Calculated properties

At the DFT (r2SCAN) level, interstitial Ir in amorphous Zn₂SiO₄ (defect charge -1, energetically preferred site of each cell, arithmetic mean over cells) (remark: a learned potential made the glass) shows a net atomic charge of Ir from Bader analysis of -0.07 e and a N↑ − N↓ of 0.0 μ_B. At the DFT (r2SCAN) level, interstitial Ir in amorphous GeS₂ (defect charge 0, energetically preferred site of each cell, arithmetic mean over cells) (remark: a learned potential made the glass; the guest binds to a flaw of the glass in some cells) shows a net atomic charge of Ir from Bader analysis of 0.03 e and a N↑ − N↓ of 1 μ_B. At the r2SCAN on r2SCAN+rVV10 geometries level, a surface Ir atom (bonded to 9 Ir, and to C of the adsorbate; 0.1 Å above the adsorbate-free surface's top heavy atom) beside intact adsorbed RuCp2 on bare Ir(111) surface (0.98 nm⁻² coverage) (remark: partly dissociated, with a bond stretched by over 18%; at best metastable, as a reacted form is lower) shows a net Bader charge of the iridium atom in the ground state of 0.06 e and an atoms-in-molecules (AIM) charge on Ir with the core vacancy present and its charge counted of -0.11 e. At the DFT (r2SCAN) level, interstitial Ir in amorphous SnO₂ (defect charge -1, energetically preferred site of each cell, arithmetic mean over cells) (remark: a learned potential made the glass; charge or spin leaves the guest in some cells) shows a net atomic charge of Ir from Bader analysis of 0.80 e and a N↑ − N↓ of 0.0 μ_B. At the DFT (r2SCAN) level, Ir diffusion by exchange with a vacancy in titanium disilicide (Fddd, No. 70) (occupying the Ti lattice site, associated with a missing Ti atom, lattice constants in the order c > b > a) shows a Bader charge of Ir in the lowest-energy configuration of -1.34 e, a μ(Ir) in the lowest-energy state of 0 μ_B, a defect-induced volume change upon relaxation, lowest-energy state of -8.8 Å3, a closest Ir-Si contact in the lowest-energy structure of 2.51 Å and a closest Ir-Ti contact in the lowest-energy structure of 3.19 Å. At the DFT (r2SCAN) level, the Ir(C) defect in tungsten carbide (P-6m2, No. 187) shows a q_Bader(Ir) of -0.86 e, an Ir magnetic moment of 0 μ_B, a defect relaxation volume of 16.0 Å3, a nearest Ir–W separation of 2.31 Å and a nearest Ir–C separation of 2.41 Å. According to DFT (r2SCAN), an extra Ir atom in amorphous GeSe (charge 0, mean over cells) (remark: a learned potential made the glass; a saddle is unconfirmed) has a q_Bader(Ir) at the migration saddle of -0.29 e, a total magnetisation at the diffusion saddle point of 1 μ_B, a distance from Ir to its nearest atom at the transition state of migration of 2.33 Å and a deformation energy of the glass at the diffusion transition state of 2.58 eV. At the DFT (r2SCAN) level, the Irᵢ defect in dimolybdenum carbide (Pbcn, No. 60) shows a q_Bader(Ir) of -0.75 e, an Ir magnetic moment of 0 μ_B, a defect relaxation volume of 17.6 Å3, a nearest Ir–C separation of 2.26 Å and a nearest Ir–Mo separation of 2.29 Å. According to DFT (r2SCAN), Ir diffusion by exchange with a vacancy in tantalum carbide (Fm-3m, No. 225) (substitutional on the Ta site, paired with V_Ta) has a net Bader charge of the Ir atom in the transition state of 0.19 e, a magnetic moment of Ir at the transition state of 0 μ_B, a relaxation volume ΔV_rel at the transition state of 6.1 Å3 and a nearest iridium-carbon distance at the transition state of 1.99 Å. According to DFT (r2SCAN), Ir diffusion by exchange with a vacancy in titanium diboride (P6/mmm, No. 191) (substitutional on the Ti site, paired with V_Ti) has a net Bader charge of the Ir atom in the transition state of -0.32 e, a magnetic moment of Ir at the transition state of 0 μ_B, a relaxation volume ΔV_rel at the transition state of 5.1 Å3, a nearest iridium-boron distance at the transition state of 2.25 Å and a nearest iridium-titanium distance at the transition state of 2.63 Å. According to DFT (r2SCAN), interstitial Ir in amorphous ZrSiO₄ (defect charge +3, energetically preferred site of each cell, arithmetic mean over cells) (remark: a learned potential made the glass) has a net atomic charge of Ir from Bader analysis of 1.33 e and a N↑ − N↓ of 1 μ_B.